Computed values

We ran PBEsol+SOC on Cu4 Pd1 Sr1 (space group #187) and found that its near-Fermi-level density of states (DOS, window half-width ≈ 0.2 eV) is 0.296 states/eV per atom. When Co1 Ni3 Pd1 Pt1 (space group #160) is calculated with PBEsol, the calculated band gap is 0.00 eV. When Al1 In2 N5 Y2 (space group #166) ([0001]–[11$\bar{2}$0] shear strain: +3%) is calculated with r2SCAN, the strain energy is 3.232 meV/atom and the shear stress τ is 2.751 GPa. When Ni1 Pt1 Si1 (space group #156) (ε_[1$\bar{1}$00] = +2.4%, uniaxial) is calculated with r2SCAN, the average transverse strain is -0.938 %. When Al4 As5 Ga1 (space group #44) is calculated with PBEsol, the directional harmonic mean hole mass ⟨1/m$_h$*⟩⁻¹ is 0.204 m0, the G$_H$ is 40.20 GPa, the VRH-averaged elastic modulus E is 101.6 GPa, the Poisson's ratio (Voigt–Reuss–Hill average) is 0.264 and the empirical-model Hv is 6.070 GPa. When CuPS3 (space group P42/mnm) (at 8 GPa) is calculated with MACE-MPA-0 (machine-learned potential), the atomic volume is 17.4 Å3/atom. When K2 Na2 O4 Sn1 (space group #12) is calculated with DD-r²SCANH, the calculated band gap is 4.22 eV. We ran r2SCAN on Al8 Ni1 Pt3 (space group #221) and found that its atomic volume is 16.6 Å3/atom.